When the gas-phase protolysis NiCp2 + N2H4 → Ni(NH2NH)Cp + CpH is calculated with ωB97X-D3(BJ), the length of the newly formed Ni–N bond in the first product is 1.85 Å, the Ni–N Mayer bond order in the first product (new bond) is 1.48, the Hirshfeld atomic charge of nickel in product 1 is 0.10 e, the newly formed H–C bond distance in product 2 is 1.11 Å and the second-product Mayer bond order for the newly created H–C bond is 0.92.

We ran PBE0-D3(BJ) on gaseous Ni(guan)2 (guan: N,N'-diisopropyl-2-dimethylamidoguanidinato) (remark: a ground state's spin is unsure) and found that its d_Ni-N (central atom-ligand bond) is 1.934 Å, its q_IAO of the central Ni is 0.91 e and its QTAIM charge on the central Ni is 0.96 e.

When gaseous Ni(NH3)⁻ (doublet, in loosely held pieces, anion of: amminenickel) is calculated with ωB97X-D3(BJ), the Ni–N distance is 3.594 Å.

When gaseous Ni(iPr-amd) (name: (N,N'-diisopropylacetamidinato)nickel) is calculated with ωB97X-D3(BJ), the centre-to-ligand Ni–N distance is 1.984 Å and the N–Ni–N angle is 68 degrees.

We ran ωB97X-D3(BJ) on gaseous Ni(N2) (name: (dinitrogen)nickel) and found that its centre-to-ligand Ni–N distance is 1.716 Å.

We ran ωB97X-D3(BJ) on gaseous Ni(NH2)2⁻ (doublet, anion of: diamidonickel) (remark: a structure keeps a stray imaginary mode) and found that its centre-to-ligand Ni–N distance is 1.842 Å and its N–Ni–N angle is 180 degrees.